DFT (PBE) predicts that Cd2AsCl in P3m1 has a bulk modulus of 25 GPa.
DFT (PBE) gives CuZnO$_{2}$ in #156 a bulk modulus of 128 GPa.
SevenNet-0 (machine-learned potential) predicts that KLaZr$_{2}$O$_{6}$ in #25 has a bulk modulus of 127 GPa.
SevenNet-l3i5 (machine-learned potential) predicts that Ta₂ScLaO₈ in P2 has a bulk modulus of 136 GPa.
Experimentally, Ir (Fm-3m) has a bulk modulus of 355 GPa (fcc). DFT (PBEsol) gives iridium (Ir) a bulk modulus of 391 GPa.
GFN1-xTB (tight binding) gives ordered AlP$_{0.75}$As$_{0.25}$ in #38 a bulk modulus of 70 GPa.
PET-MAD-S 1.6 (machine-learned potential) gives Hg$_{2}$ZnTe$_{3}$ in #119 a bulk modulus of 42 GPa.
Stillinger-Weber (force field) predicts that Cd$_{5}$Hg$_{2}$S$_{7}$ in #160 has a bulk modulus of 63 GPa.